Computed values

- cubic antiperovskite Ca3SbN (211) surface: r2SCAN surface energy 1.07 J/m2
- monoclinic MgP4 (100) surface [P21/c]: r2SCAN (remark: may be polar) surface energy 1.36 J/m2
- tetragonal CoTcSi4 (102) surface [I4/mcm], nonmagnetic calculation: r2SCAN surface energy 1.34 J/m2
- orthorhombic SiTe (101) surface [Pnma]: r2SCAN surface energy 0.04 J/m2